Simulation summary

We ran HISS + one-dimensional multiphonon theory with HSE06 coupling on the hydrogen-phosphorus pair (H_i–P_Si) in 4H-silicon carbide (space group P6_3mc, No. 186) (hexagonal Si site, spin moment 1 μB in charge state +1 and 0 μB in charge state 0, metastable in charge state 0) (remark: one charge is never the lowest (negative U); other routes probably dominate; such values missed their lab check badly, and real capture can be far faster) and found that its hole trapping cross-section at 300 K, direct multiphonon mechanism, trap charge 0 before capture is 5.2e-22 cm². We ran a mean-field microkinetic model on r2SCAN+rVV10//rev-vdW-DF2 (worse than guessing on published processes) on thermal ALD of Rh on Rh(111) using Rh(Me-amd)(CO)2 and HCOOH (doses: 10 Pa for 2 s then 100 Pa for 10 s, with 5 s purges, Me-amd: N,N'-dimethylacetamidinate) (remark: this model missed its lab check; the model has no sink for the precursor's carbon, so any that stays limits growth; the slab's lower magnetic state isn't used; no growth of Rh, with solid C favoured; that may be false, as this functional puts deposition too far uphill) and found that its net Rh gain per ALD cycle at a substrate temperature of 200 °C is 0.00 atoms/nm². When the aqueous conversion of [WO(HO2)(H2O2)(O2)(OH)] (pentagonal bipyramidal, singlet, ligand bound by 3 O and 2 OH, protonated at O and coordinated O ×2) to [WO(HO2)2(O2)(H2O)] (pentagonal bipyramidal, singlet, ligand bound by 4 O and 1 OH, protonated at O and coordinated O) (balanced by liquid water; ligand, in any protonation state: peroxide) is calculated with ωB97M-V/SMD//B3LYP-D4 with 12 explicit outer waters and a learned potential's vibrations (remark: not checked against measurements; unsure by about 10 kJ/mol), the ΔG⦵ at 25 °C is 7.0 kJ/mol. We ran transition-state theory on HSE06-D3(BJ)//r2SCAN+rVV10 on the reaction O-SiMe2(NMe2)* + H2O2 → O-SiMe(NMe2)(OMe)* + H2O (oxidant's insertion; following O-H* + SiMe2(NMe2)2 → O-SiMe2(NMe2)* + HNMe2; the grafted Si is bonded to one O of the surface) on hydroxylated (101) surface of α-cristobalite SiO2, 4.9 OH nm⁻², all single silanols (surface cell area 1.63 nm²) (remark: not checked against measurements; a structure isn't fully relaxed) and found that its log10 k (s⁻¹) for barrier crossing from the adsorbed state, 300 °C is -7.7 and its log10 k (s⁻¹) for barrier crossing from the adsorbed state, 400 °C is -4.6.